HISS gives interstitial H near the interface of SiO2 on Si0.75Ge0.25(110) strained to Si (0.4 Å into the amorphous SiO2 from interface 1, bonded to 1 Si at charge +1, bonded to 1 Si at charge -1) (remark: one site in one model; its rebonding leaves an atom further out short of a bond; the same calculation in HSE06 missed its lab check) a transition level above valence band of Si0.75Ge0.25 (+1/-1) of 0.77 eV.